Calculated properties

| Crystal | System | Method | Remark | Result |
|---|---|---|---|---|
| gaseous WF5(NEtMe)⁺ | doublet, cation of: (ethylmethylamido)pentafluorotungsten | ωB97X-D3(BJ) | the ion is at best metastable | highest Hirshfeld atomic spin density on any F atom 0.01; NEtMe spin population (Hirshfeld) 0.93 |
| gaseous MoF5(NHtBu)⁺ | doublet, cation of: (tert-butylamido)pentafluoromolybdenum | ωB97X-D3(BJ) | the ion is at best metastable | highest Hirshfeld atomic spin density on any F atom 0.02; Hirshfeld spin population on the tert-butylamido ligand 0.93 |
| gaseous i-C3F7I⁻ | doublet, anion of: heptafluoro-2-iodopropane | ωB97X-D3(BJ) | - | highest Hirshfeld atomic spin density on any F atom 0.05; lowest Hirshfeld spin population on a single C atom 0.03; highest Hirshfeld atomic spin density on any C atom 0.40; Hirshfeld atomic spin population of iodine 0.44 |
| gaseous BMeF2⁺ | doublet, cation of: difluoro(methyl)borane | ωB97X-D3(BJ) | a structure keeps a stray imaginary mode | highest Hirshfeld atomic spin density on any F atom 0.10 |
| gaseous WF5Cl⁻ | doublet, anion of: chloropentafluorotungsten | ωB97X-D3(BJ) | - | highest Hirshfeld atomic spin density on any F atom 0.05; Hirshfeld atomic spin population of chlorine 0.05 |
| gaseous MoF5Cl⁻ | doublet, anion of: chloropentafluoromolybdenum | ωB97X-D3(BJ) | - | highest Hirshfeld atomic spin density on any F atom 0.06; Hirshfeld atomic spin population of chlorine 0.04 |
| gaseous GeF3(OH)⁻ | doublet, anion of: trifluoro(hydroxy)germane | ωB97X-D3(BJ) | - | highest Hirshfeld atomic spin density on any F atom 0.14; unpaired spin population on the hydroxyl ligand from Hirshfeld analysis 0.05 |
| gaseous TiF4(OMe2)⁻ | doublet, anion of: (dimethyl ether)tetrafluorotitanium | ωB97X-D3(BJ) | - | highest Hirshfeld atomic spin density on any F atom 0.03; Hirshfeld spin population on the dimethyl ether ligand 0.01 |
| gaseous NbF4(NCO)⁻ | doublet, anion of: tetrafluoro(isocyanato)niobium | ωB97X-D3(BJ) | - | highest Hirshfeld atomic spin density on any F atom 0.05; Hirshfeld spin population on the isocyanato ligand 0.07 |
| gaseous MoF4(NH2) | name: amidotetrafluoromolybdenum | ωB97X-D3(BJ) | - | highest Hirshfeld atomic spin density on any F atom 0.08; Hirshfeld spin population on the NH2 ligand 0.03 |
| gaseous WF3(OH)⁻ | doublet, anion of: trifluoro(hydroxo)tungsten | ωB97X-D3(BJ) | - | highest Hirshfeld atomic spin density on any F atom 0.07; unpaired spin population on the hydroxyl ligand from Hirshfeld analysis -0.01 |
| gaseous RuF3Cl⁺ | doublet, cation of: chlorotrifluororuthenium | ωB97X-D3(BJ) | a ground state's spin is unsure | highest Hirshfeld atomic spin density on any F atom 0.07; Hirshfeld atomic spin population of chlorine 0.20 |
| gaseous TiF4(CO)⁻ | doublet, anion of: carbonyltetrafluorotitanium | ωB97X-D3(BJ) | - | highest Hirshfeld atomic spin density on any F atom 0.03; Hirshfeld spin population on the carbonyl ligand 0.01 |
| gaseous MoF4(OH)⁻ | triplet, anion of: tetrafluoro(hydroxo)molybdenum | ωB97X-D3(BJ) | - | highest Hirshfeld atomic spin density on any F atom 0.11; unpaired spin population on the hydroxyl ligand from Hirshfeld analysis 0.04 |
| gaseous SnF3(NH2)⁻ | doublet, anion of: amidotrifluorotin | ωB97X-D3(BJ) | - | highest Hirshfeld atomic spin density on any F atom 0.12; Hirshfeld spin population on the NH2 ligand 0.09 |
| gaseous ZrF4(C2H4)⁻ | doublet, anion of: (ethylene)tetrafluorozirconium | ωB97X-D3(BJ) | - | highest Hirshfeld atomic spin density on any F atom 0.02; Hirshfeld spin population on the ethylene ligand 0.71 |